Computed values

Calculations on amorphous Si62B23Al15 oxynitride with 20% N with r2SCAN+rVV10 (remark: a learned potential made the glass) yield a density of 2.327 g/cm³, a Young's modulus of 82.1 GPa, a mean coordination of the cations of 3.73, a mean bond length of 1.625 Å and a formation energy of -2.45 eV/atom.
Calculations on amorphous silicon yttrium aluminum boron oxynitride (Si$_{0.4}$Y$_{0.28}$Al$_{0.22}$B$_{0.1}$O$_{1.344}$N$_{0.237}$) with r2SCAN+rVV10 (remark: a learned potential made the glass) yield a density of 3.453 g/cm³, a Young's modulus of 99.3 GPa, a mean coordination of the cations of 4.68, a mean bond length of 1.948 Å and a formation energy of -2.93 eV/atom.
With r2SCAN+rVV10, we obtain for amorphous Si$_{0.54}$La$_{0.35}$Ti$_{0.11}$O$_{1.82}$ (remark: a learned potential made the glass) a density of 4.127 g/cm³, a Young's modulus of 72.6 GPa, a mean coordination of the cations of 5.18, a mean bond length of 2.074 Å and a formation energy of -3.32 eV/atom.
With r2SCAN+rVV10, we obtain for amorphous Si$_{0.86}$Al$_{0.14}$O$_x$ (remark: a learned potential made the glass) a density of 2.329 g/cm³, a Young's modulus of 74.4 GPa, a mean coordination of the cations of 4.01, a mean bond length of 1.635 Å and a formation energy of -2.98 eV/atom.
With a learned potential, we obtain for amorphous S$_{0.66}$As$_{0.27}$Ge$_{0.07}$ a density of 2.754 g/cm³, a number density of 35.68 atoms/nm³ and a mean coordination of 2.408.
With r2SCAN, we obtain for amorphous Ca55Mg45 (remark: a learned potential made the glass) a density of 1.631 g/cm³, a mean coordination of 12.3, a mean bond length of 3.612 Å and a formation energy of 0.00400 eV/atom.
With r2SCAN+rVV10, we obtain for amorphous silicon aluminum calcium oxynitride (Si$_{0.53}$Al$_{0.34}$Ca$_{0.13}$O$_{0.85}$N$_{0.567}$) (remark: a learned potential made the glass) a density of 2.869 g/cm³, a Young's modulus of 137 GPa, a mean coordination of the cations of 4.33, a mean bond length of 1.871 Å and a formation energy of -2.30 eV/atom.
Calculations on amorphous Fe$_{0.46}$Ni$_{0.41}$B$_{0.13}$ with r2SCAN (remark: a learned potential made the glass) yield a density of 7.967 g/cm³, a mean coordination of 12.3, a mean bond length of 2.476 Å and a formation energy of 0.0104 eV/atom.